Ca3Rh3Ge8 (C2/m, no. 12)
functional: r²SCAN
unscreened plasma energy of free electrons: 2.98 eV
least unscreened plasma energy over polarisations: 2.23 eV
lowest plasmon: 15.82 eV
plasmonic quality −ε1/ε2 at 633 nm: 0.04
sunlight absorbed by an opaque piece: 42 %
daylight through a 10 nm film: 23 %

Li3Co3(PO4)4 (P1, no. 1)
functional: r²SCAN+U
electron mass (at 15° from the normal to the bc plane): 12 m_e
electron mass (at 23° from b): 21 m_e
electron mass (at 18° from the normal to the ab plane): 37 m_e

Sr2BiInS5 (Cmc21, no. 36)
functional: r²SCAN+rVV10
mean Bader charge (Sr): 1.56 e
mean Bader charge (Bi): 1.33 e
mean Bader charge (In): 1.29 e
mean Bader charge (S): -1.15 e

C8H22Br2Si3 (C2/c, no. 15)
functional: r²SCAN+rVV10
mean electron effective mass: 1.50 m_e